## migration of the P atom deeper into tetragonal MoSi₂ at its Si-terminated (112) surface, 1.2 P atoms/nm², from its most stable site up to 2.15 Å deep to that 2.15 to 4.3 Å deep
BEEF-vdW on rescaled rev-vdW-DF2 geometries results
remark: not checked against measurements; a host atom moved far off its site; metastable, as a structure with a displaced host atom lies over 1 eV lower; the saddle leads to a state with a displaced host atom; not the effective barrier, as the route passes a lower minimum that would trap the atom
transition-state energy relative to the initial state, excluding zero-point energy: 1.63 eV